First-principles data

formula & symmetry & case & functional & remark & result \\
\hline
the transition state in the aqueous cleavage of the Ga-N bond of [Ga(OH)3-NH2]⁻ (a cluster model of GaN in an alkali) by OH⁻ & - & 3 further explicit waters, etchant at 1 mol/L, hydrolysis; at this point: Ga-N breaks & B3LYP-D4/C-PCM & continuum solvation is poor at so high a charge & Ga-N distance (bond to the leaving group) 2.646 Å; magnitude of the imaginary frequency 91 cm-1 \\
production of NiPr$_2$⁻ plus GeH$_3$ by dissociative attachment of a free electron to vapor-phase GeH$_3$(NiPr$_2$) & - & - & B2GP-PLYP-D3(BJ)//ωB97X-D3(BJ) & not checked against measurements & thermochemical threshold energy at 0 K 2.26 eV \\
the aqueous conversion of [B(HO2)(OH)3]⁻ (tetrahedral, singlet, ligand bound by 1 O, protonated at O) to [BO(HO2)(OH)]⁻ (trigonal planar, singlet, ligand bound by 1 O, protonated at O) & - & balanced by liquid water; ligand, in any protonation state: peroxide & LC-ωPBE-D3(BJ)/SMD//B3LYP-D4 with no outer waters & not checked against measurements & standard Gibbs energy change at 25 °C 18.3 kJ/mol \\
surface reaction AlI$_3$_ads → AlI$_2$_ads + I_ads on CoAl(110), Al/Co termination & - & - & harmonic transition-state theory on rev-vdW-DF2 & this method missed its lab check on barriers; it probably has a faster way to split & log10 of the reaction probability per collision from the gas (300 °C) 0.0 \\
amorphous In-Ga-Zn oxide (In:Ga:Zn = 2:1:1) & - & O atom (bonded to 3 In; 2.80 Å from the defect) at an O vacancy (charge +2; the missing O was bonded to 3 In and 1 Zn; nearest metals In at 2.4 Å, Zn at 2.5 Å, In at 2.6 Å, In at 2.6 Å and In at 3.4 Å) & HSE06 on r²SCAN geometries & such values missed their lab check; a learned potential made the glass & quadrupole coupling C_Q of ¹⁷O 5.64 MHz \\
otherwise H-covered Si(001)-2×1 with rebonded SB steps & - & reaction AsH3(g) → AsH2* + H* (dissociative adsorption) at the two atoms of the upper terrace's last dimer (bare Si and bare Si), 4.73 nm² cell & r²SCAN+rVV10 & - & zero-point correction to the activation barrier (from the adsorbed state) -0.08 eV; zero-point correction to the transition-state energy (relative to the separated reactants) -0.01 eV; zero-point correction to the adsorption energy before reaction 0.07 eV; zero-point correction to the reaction energy (from the separated reactants to the product) 0.06 eV \\
hydroxylated alpha-phase Al$_2$O$_3$ (0001) with 15.3 × 10¹⁴ bridging OH groups per cm² & - & surface O atom (bonded to H and 2 Al, and to Al of the adsorbate; donating 2 H bonds to O; 0.1 Å above the adsorbate-free surface's top heavy atom) beside intact adsorbed AlF3, adsorbate coverage of 0.73 per nm² & r²SCAN ΔSCF on r²SCAN+rVV10 geometries & its lab check passed, but had no case like this & core-level O 1s binding energy (from the vacuum level of the adsorbate-free surface, calibrated to one measured line) 537.04 eV; core-level O 1s binding-energy shift (relative to the substrate's own line) 2.80 eV; initial-state part of the O 1s shift (relative to the substrate's own line) 2.08 eV; final-state (screening) part of the O 1s shift (relative to the substrate's own line) 0.72 eV \\
the gas-phase ion-pair formation e⁻ + ReOCl2 → ReOCl⁺ + Cl⁻ + e⁻ & - & - & CCSD(T)//ωB97X-D3(BJ) & not checked against measurements; some of this molecule's thresholds have a large triples correction & thermochemical threshold energy at 0 K 9.70 eV \\
β-Si$_3$N$_4$(0001) terminated with 6.0 NH$_2$/nm² and 6.0 NH/nm² & - & etch step (*N)2(*NH)Si(NH2) + HF(g) + NH3(g) → (*N)(*NH)SiF(NH2) + *NH + NH3(g) (HF breaking the Si-N back bond (to *N), with NH3 as the proton's relay), 1.50 nm² slab cell & rev-vdW-DF2//r²SCAN+rVV10 & not checked against measurements & co-adsorption energy of both molecules before reaction (negative if bound) -1.15 eV \\
HfSiO4 on Si(001) & - & O atom (bonded to 2 Si at 1.63 to 1.64 Å with an angle of 145°; 4.1 Å from the defect's centre; 0.1 Å into the Si from the interface) at a Si dangling bond (backed by three Si) (charge +1; 1.0 Å into the Si from the interface) in a stack & r²SCAN ΔSCF on HSE06 geometries & atoms' shifts narrowly missed their lab check; one small model of the interface; a final state kept from drawing electrons into an empty level & core-level O 1s binding-energy shift (relative to the same atom without the defect) 0.38 eV \\
an antiparallel bilayer of ZrS2 on H-MoTe2 midway between AbA BaC and AbA CbA stacking & - & sites lettered from the bottom, anions in capitals, strained to a common lattice & rev-vdW-DF2 & not checked against measurements; rough, as the gap is nearly or fully closed; sensitive to the choice of valence shells & energy relative to AbA BaC stacking 6.20 meV per unit cell; interlayer spacing between the facing atomic planes 3.254 Å \\
monoclinic HfO$_2$ & - & $\mathrm{Rh_{Hf}}$, N↑ − N↓ equivalent to 1 μB at q = -4 and 0 μB at q = -5 & HSE06 & one charge is never the lowest (negative U); the host also self-traps holes; such energies were too low in their lab check & vertical emission energy if radiative (hole capture at charge -5) 4.01 eV \\
cubic GaP (gallium phosphide) & No. 216 & H_i at a (110) anti-phase boundary (APB), with an in-plane translation away from the ideal structure, q = +1 & r²SCAN (VASP) & not checked against measurements & segregation energy (on the lowest site in the fault, negative if bound) -0.728 eV \\
gas-phase dissociation SnCl3(NEtMe) → SnCl3 + NEtMe & - & - & B2GP-PLYP-D3(BJ)//ωB97X-D3(BJ) & not checked against measurements & bond dissociation energy at 0 K 2.55 eV \\
aqueous [CeCl(H2O)7]²⁺ & - & dodecahedral, doublet & ωB97M-V/SMD//B3LYP-D4 with no outer waters & - & intrinsic atomic orbital charge on Ce 1.43 e; intrinsic atomic orbital charge on the Cl ligand -0.62 e; mean intrinsic atomic orbital charge per water ligand 0.17 e; intrinsic atomic orbital charge on the most positive H 0.432 e; spin population on Ce 1.01 \\
the aqueous reaction H2O2 + InCl2(AsH2)(H2O) → H2O + InCl2(OAsH2)(H2O) & - & undissociated molecules at 1 mol/L in pure water, no explicit solvent & LC-ωPBE-D3(BJ)/SMD//B3LYP-D4 & checked against only a few measurements & Gibbs energy of reaction at 25 °C -266.3 kJ/mol \\
4H-SiC & - & $\mathrm{Ca_{Si}}$, charge-state-specific ground-state geometry & HSE06 & not checked against measurements & change in formation energy at a hydrostatic volume change of -1.5% (charge -2, Fermi level at the valence band top) 330 meV; change in formation energy at a hydrostatic volume change of +1.5% (charge -2, Fermi level at the valence band top) -325 meV; change in formation energy at -2% biaxial strain in the (001) plane (charge -2, Fermi level at the valence band top) 707 meV; change in formation energy at +2% biaxial strain in the (001) plane (charge -2, Fermi level at the valence band top) -1094 meV; change in formation energy at -1% strain under uniaxial stress along [100] in the most favourable orientation (charge -2, Fermi level at the valence band top) 35 meV; change in formation energy at +1% strain under uniaxial stress along [100] in the most favourable orientation (charge -2, Fermi level at the valence band top) -255 meV \\
amorphous oxide with a metal composition of In:Ga:Zn = 1:3:2 & - & O atom (bonded to 1 Ga and 2 Zn; 3.64 Å from the defect) at an O vacancy holding one H (charge -1; as H on metal; the missing O was bonded to 3 Ga and 1 Zn; nearest metals Ga at 2.0 Å, Ga at 2.2 Å, Ga at 2.4 Å, Zn at 2.4 Å and Ga at 3.0 Å) & HSE06 on r²SCAN geometries & such values missed their lab check; a learned potential made the glass; it may ionize in a larger cell; metals trap two of the electrons, and in HSE06 such forms are almost never as stable as charge +1; includes a lasting rearrangement of the glass & quadrupole coupling C_Q of ¹⁷O 5.56 MHz \\
an extra Sr atom in amorphous SiO2 & - & charge 0, mean over cells' lowest sites & r2SCAN & not checked against measurements; a learned potential made the glass & solution energy (against bulk Sr) -0.68 eV; solution energy (against a free Sr atom) -2.51 eV \\
gas-phase dissociative ionization e⁻ + AsH(NHMe)2 → AsH(NHMe) + NHMe⁺ (rearranged) + 2 e⁻ & - & - & CCSD(T)//ωB97X-D3(BJ) & not checked against measurements & thermochemical threshold energy at 0 K 8.60 eV \\
the reaction TaNI* → TaI* + N* on N-terminated ε-TaN(10-11) & - & - & rev-vdW-DF2 & the saddle has no imaginary mode on a rigid slab & Ta-N distance in the transition state (breaking bond) 3.46 Å; net Bader charge on the adsorbate in the transition state -0.65 e; zero-point correction to the forward barrier -0.03 eV \\
breaking of the Hf-O bond in a cluster model of HfO$_2$, Hf(OH)$_3$-OHf(OH)$_3$, on reaction with HF$_2$⁻ in the aqueous phase & - & with 3 extra explicit water molecules and 1 M etchant, route where the new group first attaches to the metal & ωB97M-V/SMD//B3LYP-D4 & this method missed its lab check; includes the metal's uptake of water; the metal may hold too few waters; forms with a further bridge, which can be much lower, were left out & Gibbs energy of the reactant complex relative to the separated reactants (25 °C) -53.4 kJ/mol; Gibbs energy of the first transition state relative to the separated reactants (Hf-F forms, 25 °C) -45.4 kJ/mol; Gibbs energy of the first intermediate relative to the separated reactants (with the bond whole and a new group other than water on the metal, 25 °C) -118.3 kJ/mol; Gibbs energy of the second transition state relative to the separated reactants (2 H transfers, 25 °C) -72.9 kJ/mol; Gibbs energy of the second intermediate relative to the separated reactants (with the bond whole and a new group other than water on the metal, 25 °C) -119.3 kJ/mol; Gibbs energy of the third transition state relative to the separated reactants (Hf-F forms, 25 °C) -89.7 kJ/mol \\
single hydrogen atom at an oxygen vacancy site in a-InGaZnO$_4$ & - & charge state 0, H bonded to Ga (1.74 Å) and Zn (1.79 Å), closest O 2.45 Å away from H & r2SCAN & a learned potential made the glass & Bader charge of H -0.51 e \\
gas-phase reaction CI2 → CI + I & - & - & a collision-limit estimate on ωB97M-V//PBE0-D3(BJ) & not checked against measurements & log10 of an upper bound on the high-pressure rate constant in s⁻¹ (200 °C) -4.6; log10 of an upper bound on the high-pressure rate constant in s⁻¹ (300 °C) -1.0; log10 of an upper bound on the high-pressure rate constant in s⁻¹ (400 °C) 1.5 \\